When a two-dimensional (2D) nanosheet of MoO₃-II (3 layers) is calculated with rVV10, the electron effective mass is 0.67 electron masses. When a sheet of Hf3ZrS4Se4 [P3m1] (2 layers) is calculated with PBE+D3(BJ), the electron effective mass is 0.38 electron masses. When ordered AlAs₀.₅Sb₀.₅ [R3m] is calculated with GGA-PBE, the electron effective mass is 0.09 electron masses. When O9 Sr3 Ti2 Zr1 [Cmmm] is calculated with mBJ, the electron effective mass is 0.85 electron masses. We ran LAK on As2 Cs3 I9 [P3̄m1] and found that its electron effective mass is 0.25 electron masses. We ran r²SCAN on Al2 As1 Ga1 In2 Sb4 [C2] and found that its electron effective mass is 0.06 electron masses. When 3R-GaSe is calculated with rev-vdW-DF2, the electron effective mass is 0.10 electron masses. Experimentally, GaSe (hexagonal, P63/mmc) has an electron mass of 1.6 m_e (along c). We ran GGA-PBEsol on ordered Si₁.₅Ge₁.₅N₄ [C2] and found that its electron effective mass is 0.37 electron masses. We ran r²SCAN on CsCl-type CsBr [Pm-3m] and found that its electron effective mass is 0.32 electron masses. When Al1 Ga3 H4 Si4 Sr4 [P3m1] is calculated with LDA (remark: doubtful: the gap is so narrow that the bands may be inverted), the electron effective mass is 0.27 electron masses. When Be2 Se3 Te1 Zn2 [Pmm2] is calculated with PBE+D3(BJ), the electron effective mass is 0.17 electron masses. We ran GGA-PBEsol on ordered Ga₀.₇₅Al₀.₂₅P [Amm2] (remark: doubtful) and found that its electron effective mass is 0.41 electron masses.